DFT results

| Crystal | Space group | Theory | Result | observed |
|---|---|---|---|---|
| MnBi | P4/nmm | r2SCAN+rVV10 | density 7.71 g/cm³; energy above competing phases 280 meV/atom; cohesive energy 2.77 eV/atom; states at Fermi level 0.32 per eV per atom | MnBi (hexagonal, P63/mmc): density = 8.8 g/cm³ |
| BaSi3P2Se4 | C2 | r2SCAN | density 3.95 g/cm³; energy above competing phases 32 meV/atom; cohesive energy 4.08 eV/atom | - |
| LuSF | R-3m | PBE | density 6.68 g/cm³; energy above competing phases 28 meV/atom; cohesive energy 5.69 eV/atom | LuSF (hexagonal β, P63/mmc): density = 6.73 g/cm³ (X-ray density) |
| CoTi2O5 | Cmcm | r2SCAN+U | density 4.24 g/cm³; energy above competing phases -5 meV/atom | - |